{"formula": "c-silicon", "case": "N at an interstitial site, charge 0, Cs symmetry, local vibrational mode: the 3rd highest of 4, mostly of atoms other than the defect's N", "xc": "PBEsol at r2SCAN's lattice", "vibrational wavenumber in the harmonic approximation using a cell with 64 sites and a single k point [cm⁻¹]": 524}